DFT results

crystal & case & theory & remark & area-normalised count of contacts from film hafnium to electrode cobalt [per nm²] & d$_{min}$(Hf_film–Co_electrode) [Å] & average Hf(film)–Co(electrode) contact distance [Å] \\
\hline
Co/o-Hf$_{0.5}$Zr$_{0.5}$O$_2$/Co stack in short circuit ((111)-oriented Pca2_1 film, (0001)-oriented metal) & 6 cation planes thick, ordered alloy, hcp Co strained to fit the film, abrupt single-domain model, polarization counted from cubic fluorite, at the interface that the polarization points away from & r2SCAN+rVV10 & not checked against measurements & 13.3 & 2.92 & 3.20 \\